{"compound": "fluorinated ZnO(10-10) surface of wurtzite, 11.9 F per nm²", "system": "surface Zn atom (bonded to 3 O, and to Cl of the adsorbate; 2.6 Å below the adsorbate-free surface's top heavy atom) beside reacted TiCl4 (split into Cl3Ti (on F, O and Zn) and Cl (on Zn)), surface coverage 0.75 nm⁻²", "method": "PBEsol ΔSCF on r2SCAN+rVV10 geometries", "remark": "its lab check passed, but had no case like this; the surface is metastable, as it has a lower form; its calibration, in a metal, may not carry over; other products may be lower", "Zn 2p3/2 BE (vs. E_vac of the adsorbate-free surface, one-point calibration to experiment) [eV]": 1027.91}